1. pristine Cu(111), ordered monolayer of the thiol C12H10S (R-SH → RS* + ½ H2, R = biphenyl-4-yl): BEEF-vdW on rev-vdW-DF2 geometries (remark: not checked against measurements; without the metal adatoms that real thiolates bind; a small difference, which magnifies errors) reaction energy per added molecule (on going from 3.64 to 4.55 per nm², negative if favourable) -0.8 eV, reaction energy per added molecule (on going from 4.55 to 5.21 per nm², negative if favourable) 4.1 eV